{"formula": "Aurivillius-phase SrBi2Ta2O9", "sg": "Cmc21", "case": "interstitial Cr", "xc": "DFT-HSE06", "remark": "a lower state may be missing; this method missed its lab check on levels", "zero phonon line (hole capture at charge +3) [eV]": 1.88, "relaxation energy (hole capture at charge +3) [eV]": 1.36, "mean phonon energy (hole capture at charge +3) [meV]": 60, "classical barrier to nonradiative capture (hole capture at charge +3) [eV]": 0.05}
{"formula": "zinc-blende AlAs", "sg": "F-43m", "case": "interstitial F, charge -1, no free-carrier scattering, 1e20 defects/cm³", "xc": "r2SCAN + T-matrix and Boltzmann transport", "remark": "this method missed its lab check on dopants that give free carriers; the defect's scattering is probably a little low", "lattice thermal conductivity at 300 K (with only the defect's force-constant change, as if it had no mass) [W/(m K)]": 47.7}